Relaxed structures from a DFT study of an adlayer of atomic Ni on Al-terminated NiAl(100)

They can include metastable forms and reference structures, such as a clean host or a free molecule. Learned potentials proposed many of the starting structures, and made any amorphous part.

A slab (48 Al and 44 Ni atoms), relaxed in rev-vdW-DF2 with the first 48 atoms held:
92
Lattice="10.3862 0 0 -3.9947 9.5872 0 0 0 25" pbc="T T F"
Al 1.997 0.4 6
Al 5.992 1.198 6
Al -0.399 1.997 6
Al 3.595 2.796 6
Al 7.59 3.595 6
Al 1.198 4.394 6
Al 5.193 5.193 6
Al -1.198 5.992 6
Al 2.796 6.791 6
Al 6.791 7.59 6
Al 0.399 8.389 6
Al 4.394 9.188 6
Ni 0 0 7.44
Ni 3.995 0.799 7.44
Ni 7.989 1.598 7.44
Ni 1.598 2.397 7.44
Ni 5.593 3.196 7.44
Ni -0.799 3.995 7.44
Ni 3.196 4.794 7.44
Ni 7.19 5.593 7.44
Ni 0.799 6.392 7.44
Ni 4.794 7.19 7.44
Ni -1.598 7.989 7.44
Ni 2.397 8.788 7.44
Al 1.997 0.4 8.881
Al 5.992 1.198 8.881
Al -0.399 1.997 8.881
Al 3.595 2.796 8.881
Al 7.59 3.595 8.881
Al 1.198 4.394 8.881
Al 5.193 5.193 8.881
Al -1.198 5.992 8.881
Al 2.796 6.791 8.881
Al 6.791 7.59 8.881
Al 0.399 8.389 8.881
Al 4.394 9.188 8.881
Ni 0 0 10.321
Ni 3.995 0.799 10.321
Ni 7.989 1.598 10.321
Ni 1.598 2.397 10.321
Ni 5.593 3.196 10.321
Ni -0.799 3.995 10.321
Ni 3.196 4.794 10.321
Ni 7.19 5.593 10.321
Ni 0.799 6.392 10.321
Ni 4.794 7.19 10.321
Ni -1.598 7.989 10.321
Ni 2.397 8.788 10.321
Al 5.198 5.2 11.744
Al 6.786 7.583 11.744
Al 2.005 0.41 11.779
Al 5.972 1.197 11.77
Al -0.379 1.999 11.77
Al 3.588 2.785 11.779
Al 7.621 3.583 11.761
Al 1.205 4.375 11.77
Al -1.176 5.967 11.761
Al 2.773 6.815 11.761
Al 0.393 8.408 11.77
Al 4.363 9.199 11.761
Ni 5.615 3.204 13.118
Ni 3.195 4.817 13.117
Ni 7.232 5.565 13.117
Ni 4.752 7.218 13.117
Ni -1.597 7.965 13.117
Ni 6.369 9.579 13.117
Ni 7.99 1.598 13.151
Ni -0.735 3.952 13.234
Ni 0.799 6.392 13.151
Ni 2.332 8.832 13.234
Ni 3.969 0.816 13.273
Ni 1.624 2.379 13.272
Al 5.202 5.207 14.57
Al 6.781 7.576 14.569
Al 1.978 0.37 14.743
Al 5.958 1.242 14.722
Al -0.366 1.953 14.723
Al 3.615 2.826 14.744
Al 7.671 3.613 14.707
Al 1.252 4.38 14.722
Al -1.183 5.911 14.707
Al 2.782 6.873 14.706
Al 0.346 8.402 14.723
Al 4.314 9.17 14.707
Ni 7.989 1.598 15.921
Ni 5.668 3.316 15.908
Ni 3.277 4.91 15.907
Ni 7.116 5.642 15.903
Ni 0.8 6.39 15.921
Ni 4.868 7.141 15.903
Ni -1.681 7.874 15.908
Ni 6.318 9.466 15.907

A slab (48 Al and 44 Ni atoms), relaxed in rev-vdW-DF2 with the first 48 atoms held:
92
Lattice="10.3862 0 0 -3.9947 9.5872 0 0 0 25" pbc="T T F"
Al 1.997 0.4 6
Al 5.992 1.198 6
Al -0.399 1.997 6
Al 3.595 2.796 6
Al 7.59 3.595 6
Al 1.198 4.394 6
Al 5.193 5.193 6
Al -1.198 5.992 6
Al 2.796 6.791 6
Al 6.791 7.59 6
Al 0.399 8.389 6
Al 4.394 9.188 6
Ni 0 0 7.44
Ni 3.995 0.799 7.44
Ni 7.989 1.598 7.44
Ni 1.598 2.397 7.44
Ni 5.593 3.196 7.44
Ni -0.799 3.995 7.44
Ni 3.196 4.794 7.44
Ni 7.19 5.593 7.44
Ni 0.799 6.392 7.44
Ni 4.794 7.19 7.44
Ni -1.598 7.989 7.44
Ni 2.397 8.788 7.44
Al 1.997 0.4 8.881
Al 5.992 1.198 8.881
Al -0.399 1.997 8.881
Al 3.595 2.796 8.881
Al 7.59 3.595 8.881
Al 1.198 4.394 8.881
Al 5.193 5.193 8.881
Al -1.198 5.992 8.881
Al 2.796 6.791 8.881
Al 6.791 7.59 8.881
Al 0.399 8.389 8.881
Al 4.394 9.188 8.881
Ni 0 0 10.321
Ni 3.995 0.799 10.321
Ni 7.989 1.598 10.321
Ni 1.598 2.397 10.321
Ni 5.593 3.196 10.321
Ni -0.799 3.995 10.321
Ni 3.196 4.794 10.321
Ni 7.19 5.593 10.321
Ni 0.799 6.392 10.321
Ni 4.794 7.19 10.321
Ni -1.598 7.989 10.321
Ni 2.397 8.788 10.321
Al 2.006 0.41 11.76
Al 5.991 1.199 11.763
Al -0.382 2.023 11.762
Al 3.595 2.797 11.774
Al 7.597 3.606 11.76
Al 1.198 4.394 11.755
Al 5.186 5.182 11.759
Al -1.198 5.992 11.774
Al 2.779 6.765 11.761
Al 6.792 7.589 11.763
Al 0.391 8.379 11.759
Al 4.394 9.187 11.762
Ni 0.038 0.048 13.132
Ni 8.019 1.651 13.132
Ni 4.763 7.136 13.134
Ni 2.357 8.739 13.133
Ni 3.973 0.785 13.154
Ni 1.616 2.402 13.227
Ni 5.598 3.222 13.156
Ni -0.8 4.012 13.226
Ni 3.199 4.777 13.224
Ni 7.184 5.566 13.154
Ni 0.781 6.388 13.225
Ni -1.576 8.003 13.155
Al 4.395 9.189 14.547
Al 6.018 1.181 14.567
Al 1.199 4.396 14.589
Al 6.765 7.607 14.567
Al -0.381 2.025 14.738
Al 3.594 2.798 14.739
Al -1.197 5.991 14.738
Al 2.777 6.762 14.737
Al 2.006 0.484 14.789
Al 7.665 3.636 14.789
Al 5.12 5.154 14.789
Al 0.391 8.307 14.789
Ni 4.146 0.778 15.919
Ni 7.973 1.498 15.897
Ni 5.672 3.065 15.918
Ni 7.112 5.724 15.919
Ni 4.807 7.292 15.896
Ni -1.749 8.012 15.918
Ni 2.485 8.84 15.896
Ni 6.306 9.534 15.897

A slab (48 Al and 44 Ni atoms), relaxed in rev-vdW-DF2 with the first 48 atoms held:
92
Lattice="10.3862 0 0 -3.9947 9.5872 0 0 0 25" pbc="T T F"
Al 1.997 0.4 6
Al 5.992 1.198 6
Al -0.399 1.997 6
Al 3.595 2.796 6
Al 7.59 3.595 6
Al 1.198 4.394 6
Al 5.193 5.193 6
Al -1.198 5.992 6
Al 2.796 6.791 6
Al 6.791 7.59 6
Al 0.399 8.389 6
Al 4.394 9.188 6
Ni 0 0 7.44
Ni 3.995 0.799 7.44
Ni 7.989 1.598 7.44
Ni 1.598 2.397 7.44
Ni 5.593 3.196 7.44
Ni -0.799 3.995 7.44
Ni 3.196 4.794 7.44
Ni 7.19 5.593 7.44
Ni 0.799 6.392 7.44
Ni 4.794 7.19 7.44
Ni -1.598 7.989 7.44
Ni 2.397 8.788 7.44
Al 1.997 0.4 8.881
Al 5.992 1.198 8.881
Al -0.399 1.997 8.881
Al 3.595 2.796 8.881
Al 7.59 3.595 8.881
Al 1.198 4.394 8.881
Al 5.193 5.193 8.881
Al -1.198 5.992 8.881
Al 2.796 6.791 8.881
Al 6.791 7.59 8.881
Al 0.399 8.389 8.881
Al 4.394 9.188 8.881
Ni 0 0 10.321
Ni 3.995 0.799 10.321
Ni 7.989 1.598 10.321
Ni 1.598 2.397 10.321
Ni 5.593 3.196 10.321
Ni -0.799 3.995 10.321
Ni 3.196 4.794 10.321
Ni 7.19 5.593 10.321
Ni 0.799 6.392 10.321
Ni 4.794 7.19 10.321
Ni -1.598 7.989 10.321
Ni 2.397 8.788 10.321
Al 6.011 1.185 11.737
Al 7.602 3.587 11.743
Al 2 0.393 11.769
Al -0.376 1.984 11.768
Al 3.555 2.806 11.758
Al 1.182 4.398 11.771
Al 5.155 5.21 11.754
Al -1.192 5.999 11.762
Al 2.782 6.777 11.785
Al 6.799 7.618 11.776
Al 0.4 8.379 11.771
Al 4.433 9.187 11.774
Ni 4.007 0.815 13.11
Ni 8.047 1.572 13.128
Ni 5.55 3.191 13.069
Ni 7.181 5.605 13.089
Ni 2.431 8.773 13.14
Ni 1.574 2.396 13.214
Ni -0.777 3.992 13.161
Ni 3.093 4.777 13.206
Ni 0.758 6.39 13.23
Ni 4.791 7.224 13.164
Ni -1.584 7.979 13.233
Ni 0.085 0.014 13.297
Al 6.025 1.236 14.549
Al 7.52 3.59 14.54
Al 5.189 5.16 14.555
Al 2.102 0.4 14.711
Al 3.526 2.78 14.726
Al -1.234 6.002 14.723
Al 6.829 7.574 14.739
Al 0.409 8.382 14.701
Al -0.367 1.986 14.754
Al 2.704 6.814 14.761
Al 4.499 9.204 14.783
Al 1.147 4.402 14.869
Ni 4.185 0.82 15.892
Ni 7.906 1.694 15.9
Ni 5.578 3.19 15.899
Ni -1.03 3.955 15.893
Ni 3.332 4.818 15.91
Ni 7.096 5.49 15.9
Ni 4.785 7.067 15.886
Ni 2.44 8.929 15.896

A slab (48 Al and 46 Ni atoms), relaxed in rev-vdW-DF2 with the first 48 atoms held:
94
Lattice="10.3862 0 0 -3.9947 9.5872 0 0 0 25" pbc="T T F"
Al 1.997 0.4 6
Al 5.992 1.198 6
Al -0.399 1.997 6
Al 3.595 2.796 6
Al 7.59 3.595 6
Al 1.198 4.394 6
Al 5.193 5.193 6
Al -1.198 5.992 6
Al 2.796 6.791 6
Al 6.791 7.59 6
Al 0.399 8.389 6
Al 4.394 9.188 6
Ni 0 0 7.44
Ni 3.995 0.799 7.44
Ni 7.989 1.598 7.44
Ni 1.598 2.397 7.44
Ni 5.593 3.196 7.44
Ni -0.799 3.995 7.44
Ni 3.196 4.794 7.44
Ni 7.19 5.593 7.44
Ni 0.799 6.392 7.44
Ni 4.794 7.19 7.44
Ni -1.598 7.989 7.44
Ni 2.397 8.788 7.44
Al 1.997 0.4 8.881
Al 5.992 1.198 8.881
Al -0.399 1.997 8.881
Al 3.595 2.796 8.881
Al 7.59 3.595 8.881
Al 1.198 4.394 8.881
Al 5.193 5.193 8.881
Al -1.198 5.992 8.881
Al 2.796 6.791 8.881
Al 6.791 7.59 8.881
Al 0.399 8.389 8.881
Al 4.394 9.188 8.881
Ni 0 0 10.321
Ni 3.995 0.799 10.321
Ni 7.989 1.598 10.321
Ni 1.598 2.397 10.321
Ni 5.593 3.196 10.321
Ni -0.799 3.995 10.321
Ni 3.196 4.794 10.321
Ni 7.19 5.593 10.321
Ni 0.799 6.392 10.321
Ni 4.794 7.19 10.321
Ni -1.598 7.989 10.321
Ni 2.397 8.788 10.321
Al 5.992 1.198 11.747
Al -1.198 5.992 11.747
Al 1.991 0.404 11.762
Al -0.393 1.993 11.763
Al 3.569 2.786 11.763
Al 7.584 3.599 11.754
Al 1.199 4.366 11.763
Al 5.173 5.206 11.769
Al 2.816 6.778 11.77
Al 6.79 7.618 11.763
Al 0.406 8.385 11.754
Al 4.42 9.198 11.763
Ni 3.988 0.801 13.136
Ni 7.998 1.595 13.137
Ni 5.555 3.187 13.119
Ni -0.793 3.988 13.138
Ni 7.184 5.63 13.119
Ni 0.806 6.353 13.12
Ni -1.602 7.995 13.137
Ni 2.435 8.796 13.119
Ni 0.023 0.035 13.243
Ni 1.574 2.362 13.243
Ni 3.159 4.737 13.18
Ni 4.831 7.246 13.18
Al 5.992 1.198 14.641
Al 7.54 3.628 14.603
Al 5.209 5.183 14.636
Al -1.198 5.992 14.642
Al 2.78 6.801 14.636
Al 0.45 8.356 14.602
Al 2.018 0.386 14.738
Al -0.421 2.012 14.74
Al 3.544 2.747 14.777
Al 1.173 4.33 14.781
Al 6.817 7.655 14.779
Al 4.445 9.236 14.78
Ni 4.084 0.678 15.937
Ni 7.901 1.719 15.937
Ni 5.578 3.201 15.936
Ni -0.945 4.029 15.937
Ni 3.24 4.859 15.917
Ni 7.179 5.603 15.936
Ni 0.808 6.383 15.937
Ni 4.749 7.125 15.917
Ni -1.451 7.955 15.937
Ni 2.41 8.783 15.937

A slab (48 Al and 46 Ni atoms), relaxed in rev-vdW-DF2 with the first 48 atoms held:
94
Lattice="10.3862 0 0 -3.9947 9.5872 0 0 0 25" pbc="T T F"
Al 1.997 0.4 6
Al 5.992 1.198 6
Al -0.399 1.997 6
Al 3.595 2.796 6
Al 7.59 3.595 6
Al 1.198 4.394 6
Al 5.193 5.193 6
Al -1.198 5.992 6
Al 2.796 6.791 6
Al 6.791 7.59 6
Al 0.399 8.389 6
Al 4.394 9.188 6
Ni 0 0 7.44
Ni 3.995 0.799 7.44
Ni 7.989 1.598 7.44
Ni 1.598 2.397 7.44
Ni 5.593 3.196 7.44
Ni -0.799 3.995 7.44
Ni 3.196 4.794 7.44
Ni 7.19 5.593 7.44
Ni 0.799 6.392 7.44
Ni 4.794 7.19 7.44
Ni -1.598 7.989 7.44
Ni 2.397 8.788 7.44
Al 1.997 0.4 8.881
Al 5.992 1.198 8.881
Al -0.399 1.997 8.881
Al 3.595 2.796 8.881
Al 7.59 3.595 8.881
Al 1.198 4.394 8.881
Al 5.193 5.193 8.881
Al -1.198 5.992 8.881
Al 2.796 6.791 8.881
Al 6.791 7.59 8.881
Al 0.399 8.389 8.881
Al 4.394 9.188 8.881
Ni 0 0 10.321
Ni 3.995 0.799 10.321
Ni 7.989 1.598 10.321
Ni 1.598 2.397 10.321
Ni 5.593 3.196 10.321
Ni -0.799 3.995 10.321
Ni 3.196 4.794 10.321
Ni 7.19 5.593 10.321
Ni 0.799 6.392 10.321
Ni 4.794 7.19 10.321
Ni -1.598 7.989 10.321
Ni 2.397 8.788 10.321
Al 2.006 0.387 11.754
Al 5.992 1.197 11.764
Al -0.414 2 11.754
Al 3.61 2.793 11.754
Al 7.591 3.597 11.764
Al 1.19 4.406 11.754
Al 5.202 5.198 11.76
Al -1.2 5.991 11.764
Al 2.797 6.802 11.76
Al 6.79 7.579 11.76
Al 0.401 8.39 11.764
Al 4.385 9.183 11.76
Ni 1.598 2.397 13.098
Ni 3.208 4.811 13.115
Ni 6.38 9.57 13.115
Ni 4.014 0.786 13.158
Ni 7.969 1.592 13.159
Ni 5.613 3.202 13.159
Ni -0.819 4.008 13.158
Ni 7.19 5.593 13.188
Ni 0.797 6.413 13.159
Ni 4.794 7.19 13.171
Ni -1.596 7.968 13.159
Ni 2.397 8.788 13.188
Al 1.963 0.412 14.625
Al -0.375 1.971 14.626
Al 3.57 2.823 14.625
Al 1.232 4.381 14.625
Al 5.222 5.188 14.719
Al 2.781 6.815 14.718
Al 6.807 7.565 14.718
Al 4.366 9.193 14.718
Al 6.011 1.137 14.75
Al 7.571 3.657 14.75
Al -1.262 5.986 14.75
Al 0.463 8.395 14.75
Ni 3.897 0.864 15.913
Ni 8.063 1.677 15.929
Ni 1.598 2.397 15.932
Ni 5.519 3.116 15.929
Ni -0.702 3.93 15.913
Ni 3.203 4.805 15.947
Ni 0.755 6.292 15.928
Ni 4.793 7.19 15.947
Ni -1.554 8.088 15.929
Ni 6.384 9.575 15.947

A slab (48 Al and 46 Ni atoms), relaxed in rev-vdW-DF2 with the first 48 atoms held:
94
Lattice="10.3862 0 0 -3.9947 9.5872 0 0 0 25" pbc="T T F"
Al 1.997 0.4 6
Al 5.992 1.198 6
Al -0.399 1.997 6
Al 3.595 2.796 6
Al 7.59 3.595 6
Al 1.198 4.394 6
Al 5.193 5.193 6
Al -1.198 5.992 6
Al 2.796 6.791 6
Al 6.791 7.59 6
Al 0.399 8.389 6
Al 4.394 9.188 6
Ni 0 0 7.44
Ni 3.995 0.799 7.44
Ni 7.989 1.598 7.44
Ni 1.598 2.397 7.44
Ni 5.593 3.196 7.44
Ni -0.799 3.995 7.44
Ni 3.196 4.794 7.44
Ni 7.19 5.593 7.44
Ni 0.799 6.392 7.44
Ni 4.794 7.19 7.44
Ni -1.598 7.989 7.44
Ni 2.397 8.788 7.44
Al 1.997 0.4 8.881
Al 5.992 1.198 8.881
Al -0.399 1.997 8.881
Al 3.595 2.796 8.881
Al 7.59 3.595 8.881
Al 1.198 4.394 8.881
Al 5.193 5.193 8.881
Al -1.198 5.992 8.881
Al 2.796 6.791 8.881
Al 6.791 7.59 8.881
Al 0.399 8.389 8.881
Al 4.394 9.188 8.881
Ni 0 0 10.321
Ni 3.995 0.799 10.321
Ni 7.989 1.598 10.321
Ni 1.598 2.397 10.321
Ni 5.593 3.196 10.321
Ni -0.799 3.995 10.321
Ni 3.196 4.794 10.321
Ni 7.19 5.593 10.321
Ni 0.799 6.392 10.321
Ni 4.794 7.19 10.321
Ni -1.598 7.989 10.321
Ni 2.397 8.788 10.321
Al 2.001 0.404 11.762
Al 5.989 1.187 11.756
Al -0.389 2.013 11.763
Al 3.582 2.796 11.762
Al 7.606 3.597 11.753
Al 1.198 4.394 11.768
Al 5.178 5.191 11.753
Al -1.185 5.992 11.762
Al 2.786 6.775 11.763
Al 6.794 7.601 11.756
Al 0.396 8.384 11.762
Al 4.394 9.188 11.757
Ni 0.02 0.03 13.148
Ni 8.008 1.603 13.126
Ni 5.577 3.192 13.108
Ni 7.206 5.597 13.108
Ni 4.775 7.185 13.126
Ni 2.376 8.759 13.148
Ni 3.981 0.795 13.157
Ni 1.599 2.407 13.187
Ni -0.76 4.012 13.195
Ni 3.157 4.777 13.195
Ni 0.798 6.381 13.187
Ni -1.584 7.993 13.157
Al 6.001 1.223 14.628
Al 7.545 3.593 14.621
Al 5.238 5.195 14.621
Al 6.782 7.565 14.628
Al 4.394 9.188 14.628
Al 1.995 0.463 14.742
Al -0.34 1.995 14.745
Al 3.555 2.768 14.739
Al -1.158 6.02 14.739
Al 2.737 6.793 14.745
Al 0.402 8.325 14.742
Al 1.199 4.394 14.839
Ni 4.098 0.739 15.935
Ni 7.993 1.605 15.916
Ni 5.591 3.195 15.94
Ni -0.96 3.969 15.921
Ni 3.357 4.82 15.921
Ni 7.192 5.593 15.94
Ni 4.79 7.184 15.916
Ni -1.701 8.049 15.935
Ni 2.456 8.878 15.928
Ni 6.332 9.498 15.928

A slab (48 Al and 46 Ni atoms), relaxed in rev-vdW-DF2 with the first 48 atoms held:
94
Lattice="10.3862 0 0 -3.9947 9.5872 0 0 0 25" pbc="T T F"
Al 1.997 0.4 6
Al 5.992 1.198 6
Al -0.399 1.997 6
Al 3.595 2.796 6
Al 7.59 3.595 6
Al 1.198 4.394 6
Al 5.193 5.193 6
Al -1.198 5.992 6
Al 2.796 6.791 6
Al 6.791 7.59 6
Al 0.399 8.389 6
Al 4.394 9.188 6
Ni 0 0 7.44
Ni 3.995 0.799 7.44
Ni 7.989 1.598 7.44
Ni 1.598 2.397 7.44
Ni 5.593 3.196 7.44
Ni -0.799 3.995 7.44
Ni 3.196 4.794 7.44
Ni 7.19 5.593 7.44
Ni 0.799 6.392 7.44
Ni 4.794 7.19 7.44
Ni -1.598 7.989 7.44
Ni 2.397 8.788 7.44
Al 1.997 0.4 8.881
Al 5.992 1.198 8.881
Al -0.399 1.997 8.881
Al 3.595 2.796 8.881
Al 7.59 3.595 8.881
Al 1.198 4.394 8.881
Al 5.193 5.193 8.881
Al -1.198 5.992 8.881
Al 2.796 6.791 8.881
Al 6.791 7.59 8.881
Al 0.399 8.389 8.881
Al 4.394 9.188 8.881
Ni 0 0 10.321
Ni 3.995 0.799 10.321
Ni 7.989 1.598 10.321
Ni 1.598 2.397 10.321
Ni 5.593 3.196 10.321
Ni -0.799 3.995 10.321
Ni 3.196 4.794 10.321
Ni 7.19 5.593 10.321
Ni 0.799 6.392 10.321
Ni 4.794 7.19 10.321
Ni -1.598 7.989 10.321
Ni 2.397 8.788 10.321
Al 1.99 0.407 11.761
Al 5.99 1.196 11.757
Al -0.39 1.993 11.761
Al 3.586 2.801 11.761
Al 7.592 3.598 11.757
Al 1.206 4.387 11.761
Al 5.185 5.2 11.761
Al -1.2 5.989 11.756
Al 2.806 6.787 11.761
Al 6.781 7.594 11.761
Al 0.401 8.392 11.756
Al 4.402 9.181 11.761
Ni 3.98 0.809 13.145
Ni 8.005 1.587 13.124
Ni 5.577 3.206 13.125
Ni -0.784 3.985 13.145
Ni 7.176 5.603 13.144
Ni 0.815 6.381 13.124
Ni -1.614 8 13.124
Ni 2.411 8.778 13.145
Ni 0 0 13.177
Ni 1.598 2.397 13.194
Ni 3.196 4.794 13.177
Ni 4.794 7.191 13.194
Al 6.01 1.225 14.637
Al 7.572 3.568 14.637
Al -1.181 6.019 14.636
Al 0.382 8.362 14.636
Al 2.007 0.432 14.723
Al -0.373 2.02 14.722
Al 3.569 2.774 14.722
Al 1.189 4.362 14.723
Al 5.204 5.226 14.722
Al 2.822 6.812 14.723
Al 6.765 7.568 14.723
Al 4.384 9.155 14.722
Ni -0.001 0 15.942
Ni 4.076 0.744 15.929
Ni 8.003 1.589 15.944
Ni 5.579 3.205 15.944
Ni -0.88 4.05 15.929
Ni 3.196 4.793 15.942
Ni 7.272 5.539 15.929
Ni 0.811 6.384 15.944
Ni -1.609 7.997 15.944
Ni 2.315 8.842 15.929

A slab (48 Al and 48 Ni atoms), relaxed in rev-vdW-DF2 with the first 48 atoms held:
96
Lattice="10.3862 0 0 -3.9947 9.5872 0 0 0 25" pbc="T T F"
Al 1.997 0.4 6
Al 5.992 1.198 6
Al -0.399 1.997 6
Al 3.595 2.796 6
Al 7.59 3.595 6
Al 1.198 4.394 6
Al 5.193 5.193 6
Al -1.198 5.992 6
Al 2.796 6.791 6
Al 6.791 7.59 6
Al 0.399 8.389 6
Al 4.394 9.188 6
Ni 0 0 7.44
Ni 3.995 0.799 7.44
Ni 7.989 1.598 7.44
Ni 1.598 2.397 7.44
Ni 5.593 3.196 7.44
Ni -0.799 3.995 7.44
Ni 3.196 4.794 7.44
Ni 7.19 5.593 7.44
Ni 0.799 6.392 7.44
Ni 4.794 7.19 7.44
Ni -1.598 7.989 7.44
Ni 2.397 8.788 7.44
Al 1.997 0.4 8.881
Al 5.992 1.198 8.881
Al -0.399 1.997 8.881
Al 3.595 2.796 8.881
Al 7.59 3.595 8.881
Al 1.198 4.394 8.881
Al 5.193 5.193 8.881
Al -1.198 5.992 8.881
Al 2.796 6.791 8.881
Al 6.791 7.59 8.881
Al 0.399 8.389 8.881
Al 4.394 9.188 8.881
Ni 0 0 10.321
Ni 3.995 0.799 10.321
Ni 7.989 1.598 10.321
Ni 1.598 2.397 10.321
Ni 5.593 3.196 10.321
Ni -0.799 3.995 10.321
Ni 3.196 4.794 10.321
Ni 7.19 5.593 10.321
Ni 0.799 6.392 10.321
Ni 4.794 7.19 10.321
Ni -1.598 7.989 10.321
Ni 2.397 8.788 10.321
Al 1.997 0.399 11.758
Al 5.992 1.198 11.758
Al -0.399 1.997 11.758
Al 3.595 2.796 11.758
Al 7.59 3.595 11.758
Al 1.198 4.394 11.758
Al 5.193 5.193 11.758
Al -1.198 5.992 11.758
Al 2.796 6.791 11.758
Al 6.791 7.59 11.758
Al 0.399 8.389 11.758
Al 4.394 9.188 11.758
Ni 0 -0.001 13.146
Ni 3.995 0.799 13.146
Ni 7.99 1.597 13.146
Ni 1.598 2.397 13.146
Ni 5.593 3.195 13.146
Ni -0.798 3.994 13.146
Ni 3.196 4.793 13.147
Ni 7.191 5.592 13.146
Ni 0.799 6.391 13.146
Ni 4.794 7.19 13.147
Ni -1.598 7.989 13.146
Ni 2.396 8.788 13.146
Al 1.997 0.399 14.692
Al 5.992 1.198 14.695
Al -0.4 1.997 14.692
Al 3.595 2.796 14.694
Al 7.59 3.595 14.693
Al 1.199 4.394 14.694
Al 5.193 5.193 14.693
Al -1.199 5.991 14.695
Al 2.797 6.79 14.693
Al 6.791 7.589 14.694
Al 0.399 8.388 14.693
Al 4.394 9.187 14.694
Ni 0.001 0.001 15.969
Ni 3.993 0.798 15.968
Ni 7.99 1.598 15.968
Ni 1.596 2.395 15.969
Ni 5.592 3.197 15.968
Ni -0.799 3.993 15.968
Ni 3.195 4.793 15.968
Ni 7.189 5.592 15.968
Ni 0.8 6.392 15.968
Ni 4.793 7.191 15.969
Ni -1.599 7.99 15.968
Ni 2.397 8.787 15.968

A slab (48 Al and 48 Ni atoms, net moment 0.7 μB), relaxed in rev-vdW-DF2 with the first 48 atoms held:
96
Lattice="10.3862 0 0 -3.9947 9.5872 0 0 0 25" pbc="T T F"
Al 1.997 0.4 6
Al 5.992 1.198 6
Al -0.399 1.997 6
Al 3.595 2.796 6
Al 7.59 3.595 6
Al 1.198 4.394 6
Al 5.193 5.193 6
Al -1.198 5.992 6
Al 2.796 6.791 6
Al 6.791 7.59 6
Al 0.399 8.389 6
Al 4.394 9.188 6
Ni 0 0 7.44
Ni 3.995 0.799 7.44
Ni 7.989 1.598 7.44
Ni 1.598 2.397 7.44
Ni 5.593 3.196 7.44
Ni -0.799 3.995 7.44
Ni 3.196 4.794 7.44
Ni 7.19 5.593 7.44
Ni 0.799 6.392 7.44
Ni 4.794 7.19 7.44
Ni -1.598 7.989 7.44
Ni 2.397 8.788 7.44
Al 1.997 0.4 8.881
Al 5.992 1.198 8.881
Al -0.399 1.997 8.881
Al 3.595 2.796 8.881
Al 7.59 3.595 8.881
Al 1.198 4.394 8.881
Al 5.193 5.193 8.881
Al -1.198 5.992 8.881
Al 2.796 6.791 8.881
Al 6.791 7.59 8.881
Al 0.399 8.389 8.881
Al 4.394 9.188 8.881
Ni 0 0 10.321
Ni 3.995 0.799 10.321
Ni 7.989 1.598 10.321
Ni 1.598 2.397 10.321
Ni 5.593 3.196 10.321
Ni -0.799 3.995 10.321
Ni 3.196 4.794 10.321
Ni 7.19 5.593 10.321
Ni 0.799 6.392 10.321
Ni 4.794 7.19 10.321
Ni -1.598 7.989 10.321
Ni 2.397 8.788 10.321
Al -1.193 5.985 11.749
Al 6.785 7.603 11.749
Al 1.995 0.412 11.76
Al 5.99 1.198 11.755
Al -0.388 2.001 11.761
Al 3.584 2.793 11.757
Al 7.596 3.591 11.75
Al 1.2 4.383 11.757
Al 5.179 5.192 11.753
Al 2.796 6.78 11.756
Al 0.401 8.393 11.752
Al 4.403 9.192 11.752
Ni 8.01 1.602 13.145
Ni 5.573 3.194 13.125
Ni 7.191 5.592 13.106
Ni 0.8 6.368 13.129
Ni 4.787 7.195 13.146
Ni -1.599 7.998 13.117
Ni 2.4 8.787 13.138
Ni 0.014 0.029 13.179
Ni 3.975 0.817 13.16
Ni 1.601 2.404 13.2
Ni -0.773 3.983 13.162
Ni 3.173 4.762 13.168
Al 7.567 3.616 14.625
Al 5.212 5.179 14.646
Al 6.813 7.559 14.629
Al 0.373 8.362 14.629
Al 6.011 1.212 14.652
Al -1.201 6.009 14.653
Al 2.783 6.796 14.66
Al 4.369 9.207 14.662
Al 2.007 0.449 14.751
Al -0.345 2.005 14.77
Al 3.56 2.785 14.771
Al 1.205 4.352 14.78
Ni 4.099 0.723 15.933
Ni 5.608 3.194 15.946
Ni -0.909 4.05 15.937
Ni 3.266 4.879 15.941
Ni 7.183 5.598 15.943
Ni 0.787 6.401 15.948
Ni 4.82 7.187 15.934
Ni -1.61 7.995 15.941
Ni 2.342 8.771 15.947
Ni 6.374 9.465 15.934
Ni 7.988 1.67 15.965
Ni 4.344 9.213 17.141
